Calculated properties

| Crystal | Method | Remark | Gibbs adsorption energy within the harmonic approximation at 200 °C and 10 Pa [eV] | Gibbs adsorption energy within the harmonic approximation at 300 °C and 10 Pa [eV] | Gibbs adsorption energy within the harmonic approximation at 400 °C and 10 Pa [eV] |
|---|---|---|---|---|---|
| Al(C2H5)F2 adsorbed on the Al-terminated (110) surface of γ-TiAl | optB88-vdW//rev-vdW-DF2 | the same calculation in rev-vdW-DF2 missed its lab check on binding energies | -0.63 | -0.35 | -0.08 |
| SiCl3I adsorbed on the Si-terminated (112) surface of tetragonal MoSi2 | rev-vdW-DF2 | this method missed its lab check on binding energies | 0.76 | 1.01 | 1.26 |
| adsorbed NH3 on the Si-terminated (011) facet of PtSi (axes chosen so that b < a < c) | optB88-vdW//rev-vdW-DF2 | the same calculation in rev-vdW-DF2 missed its lab check on binding energies | 0.03 | 0.25 | 0.48 |
| CH4 on Mo(111) | r2SCAN+rVV10//rev-vdW-DF2 | the same calculation in rev-vdW-DF2 missed its lab check on binding energies | 0.57 | 0.74 | 0.90 |